First-principles data

| formula | case | theory | remark | O-H stretching mode frequency (harmonic) [cm^-1] | O–H bond length [Å] | H Bader charge [e] |
|---|---|---|---|---|---|---|
| interstitial H in amorphous InGaZnO4 (cooled at 3 K/ps) | charge +1, as a hydroxyl whose O is bonded to In at 2.12 Å, In at 2.14 Å, with the next O 1.81 Å from H | DFT-r2SCAN | a learned potential made the glass; this method's wavenumbers just missed their lab check | 3406 | 0.980 | 0.61 |